First-principles data

r²SCAN+rVV10 gives Si3H8 adsorbed on amorphous SiO2 after drying, with exposed, strained Si and a free OH coverage of 1.4 per nm² (simulation cell cross-section 1.45 nm²) (remark: one patch of a glass that a learned potential made; the slab has a lower form) a shortest adsorbate–surface H–Si distance (H of the adsorbate, Si of the surface) of 2.94 angstrom.